Calculated properties

We ran ωB97M-V//ωB97X-D3(BJ) on gaseous B(NCO)3 (name: tris(isocyanato)borane) and found that its B 2p character of the excess-electron orbital in the relaxed anion is 47 %, its C 2p character of the excess-electron orbital in the relaxed anion is 21 %, its O 2p character of the excess-electron orbital in the relaxed anion is 13 %, its B 2s character of the excess-electron orbital in the relaxed anion is 8 %, its weight of the relaxed anion's excess-electron orbital outside the span of the occupied free-atom shells is 8 % and its root-mean-square orbital radius r_rms of the excess electron (relaxed anion) is 2.3 Å.

We ran ωB97M-V//ωB97X-D3(BJ) on gaseous BF2Cl (name: chlorodifluoroborane) (remark: the ion is at best metastable) and found that its B 2p character of the excess-electron orbital in the relaxed anion is 34 %, its B 2s character of the excess-electron orbital in the relaxed anion is 28 %, its F 2p character of the excess-electron orbital in the relaxed anion is 11 %, its Cl 3p character of the excess-electron orbital in the relaxed anion is 10 %, its weight of the relaxed anion's excess-electron orbital outside the span of the occupied free-atom shells is 17 % and its root-mean-square orbital radius r_rms of the excess electron (relaxed anion) is 1.9 Å.

When gaseous B(PH3) (name: (phosphine)boron) is calculated with ωB97M-V//ωB97X-D3(BJ), the B 2p character of the excess-electron orbital in the relaxed anion is 65 %, the H 1s character of the excess-electron orbital in the relaxed anion is 18 %, the P 3p character of the excess-electron orbital in the relaxed anion is 9 %, the weight of the relaxed anion's excess-electron orbital outside the span of the occupied free-atom shells is 7 % and the root-mean-square orbital radius r_rms of the excess electron (relaxed anion) is 1.9 Å.

We ran ωB97M-V//ωB97X-D3(BJ) on gaseous BMe(NMe2) (name: (dimethylamido)(methyl)boron) (remark: more diffuse functions might bind the anion more; the ion is at best metastable) and found that its B 2p character of the excess-electron orbital in the relaxed anion is 50 %, its B 2s character of the excess-electron orbital in the relaxed anion is 22 %, its H 1s character of the excess-electron orbital in the relaxed anion is 7 %, its C 2p character of the excess-electron orbital in the relaxed anion is 4 %, its weight of the relaxed anion's excess-electron orbital outside the span of the occupied free-atom shells is 12 % and its root-mean-square orbital radius r_rms of the excess electron (relaxed anion) is 2.1 Å.

When gaseous B(iPr)Cl2 (name: dichloro(isopropyl)borane) is calculated with ωB97M-V//ωB97X-D3(BJ), the B 2p character of the excess-electron orbital in the relaxed anion is 53 %, the Cl 3p character of the excess-electron orbital in the relaxed anion is 17 %, the B 2s character of the excess-electron orbital in the relaxed anion is 12 %, the weight of the relaxed anion's excess-electron orbital outside the span of the occupied free-atom shells is 11 % and the root-mean-square orbital radius r_rms of the excess electron (relaxed anion) is 1.9 Å.